Computed values

r2SCAN+rVV10 run on InGeTe3 in P-31m, trigonal finished: 1D u_rms(In) at 0 K = 0.046 Å, 1D u_rms(Ge) at 0 K = 0.044 Å, 1D u_rms(Te) at 0 K = 0.042 Å
r2SCAN run on Rb2Pt(IO3)6 in R-3, rhombohedral finished: 1D u_rms(Rb) at 0 K = 0.051 Å, 1D u_rms(Pt) at 0 K = 0.029 Å, 1D u_rms(I) at 0 K = 0.036 Å, 1D u_rms(O) at 0 K = 0.066 Å
r2SCAN run on NaBaIrH6 in F-43m, cubic finished: 1D u_rms(Na) at 0 K = 0.084 Å, 1D u_rms(Ba) at 0 K = 0.039 Å, 1D u_rms(Ir) at 0 K = 0.036 Å, 1D u_rms(H) at 0 K = 0.145 Å
r2SCAN run on BiAl2SbO8 in Cmmm, orthorhombic finished: 1D u_rms(Bi) at 0 K = 0.026 Å, 1D u_rms(Al) at 0 K = 0.043 Å, 1D u_rms(Sb) at 0 K = 0.028 Å, 1D u_rms(O) at 0 K = 0.052 Å